Calculated properties

Lu2Pt3PdGa2 in P3m1 by LDA -> volume 17 Å³/atom
C14H12N2Se4 in P-1, at 2 GPa by HSE06+D3 -> lattice constant a 4.380 Å, lattice constant b 8.901 Å, lattice constant c 9.149 Å, density 2.514 g/cm³, mean distance to the nearest neighbour 1.212 Å, mean distance from the Se site to its first shell of neighbours 1.827 Å
Na<sub>2</sub>ZnSiS<sub>4</sub> in Pc by PET-MAD-S 1.6 (machine-learned potential) -> volume 22 Å³/atom
SrScAgTe3 in C2/m by PBE0 -> calculated band gap 1.6 eV